First-principles data

D03 Cu3Al, ε = +1% along [111], all other strain components zero / r2SCAN / avg. NN distance r_NN: 2.507 Å / shortest bond length from Cu to its first coordination sphere: 2.507 Å / longest Cu bond length in the first coordination shell: 2.530 Å
Ta2Nb3Ag (space group Cmmm) / r²SCAN+rVV10 / N(E) within ~0.2 eV of E_F: 0.997 states/eV per atom
Sr2CoTaO6 (space group Fm-3m) / PBEsol (remark: doubtful: two programs disagree under PBEsol) / 589 nm reflectivity: 21.58 % / imaginary refractive index (193 nm): 1.422
Cd3Zn2SSe4 (space group R3m) / MACE-MPA-0 (machine-learned potential) / bulk modulus: 47 GPa
lanthanum metal (space group I4/mmm) / N12 / N(E) within ~0.4 eV of E_F: 2.121 states/eV per atom / highest zone-center phonon frequency of the computed cell: 121.0 cm^-1
COTe (space group R3m) / HSE06+D3 / lattice parameter a: 7.053 Å / unit-cell parameter c: 6.308 Å / density: 2.852 g cm⁻³ / avg. NN distance r_NN: 1.413 Å / shortest bond length from O to its first coordination sphere: 1.156 Å / longest O bond length in the first coordination shell: 1.156 Å
CoCrRhSe4 (space group Cm), ↑↑↓ spin order / HSE06 / computed band-gap energy: 0.00 eV
C13H10N4S5 (space group C2), at 0.5 GPa / r²SCAN+D3(BJ) (remark: doubtful: two programs disagree under rVV10) / lattice parameter a: 20.56 Å